[DFT-HSE06] an O vacancy with added N near the interface of amorphous SiO2 on amorphous InGaZnO4, 6.3 Å into the amorphous InGaZnO4 from interface 2 (remark: one site in one model; shallow levels aren't counted; includes a wider rearrangement of the stack; a more oxidized form may be more stable; its depth differs with its charge): q(EF = E_VBM), a-InGaZnO4 = 5 e, stable charge state with the Fermi level at the conduction band minimum of a-InGaZnO4 = -1 e